Calculated properties

We ran r2SCAN+D3(BJ)-ATM on ScInWO6 (scandium indium tungsten oxide) (P-31c) (remark: doubtful) and found that its directionally averaged hole effective mass (harmonic mean) is 1.987 mₑ. We ran DFT (PBEsol) on In5AlN6 (indium aluminum nitride) (P31m) and found that its average volume per atom is 14.5 Å³/atom. We ran DFT (r2SCAN) on Cu2GeS3SeSr (P1) and found that its effective mass of electrons is 0.47 mₑ. When K2TlInCl8 (I-4) is calculated with DFT (r2SCAN), the average volume per atom is 30.5 Å³/atom.